1. U2HgCs2Te6 (space group C2/m): r2SCAN+rVV10 ΔH_f -0.92 eV per atom
2. Ba6Sb2PN (space group P2_1/c): r2SCAN+rVV10 ΔH_f -1.14 eV per atom
3. Ni4CoW (space group C2/m): r²SCAN ΔH_f 0.01 eV per atom
4. In3ZnMg2 (space group Cm): r²SCAN ΔH_f -0.04 eV per atom